Calculated properties

DFT-PBEsol run on Li5PS (P4/mmm, No. 123) finished: conduction-band effective mass = 0.51 m_0
TASK run on GaPO4 (P6222, No. 180) finished: conduction-band effective mass = 0.53 m_0
PBEsol+D3 run on AsSeBr (P63mc, No. 186) finished: conduction-band effective mass = 0.44 m_0
PBEsol+D3 run on NaBi2S3F (P21/m, No. 11) finished: conduction-band effective mass = 0.53 m_0
DFT-PBEsol run on InSc3N4 (R3m, No. 160), +3.6% biaxial strain in the (0001) plane finished: conduction-band effective mass = 0.29 m_0
EV93 run on Na4Al4As3P (P1) finished: conduction-band effective mass = 0.35 m_0
r²SCAN+rVV10 run on CS2 (Pbcn) (remark: doubtful) finished: conduction-band effective mass = 1.63 m_0
r²SCAN+D3(BJ) run on CO2 (Pnma, No. 62), at 1.5 GPa finished: conduction-band effective mass = 0.86 m_0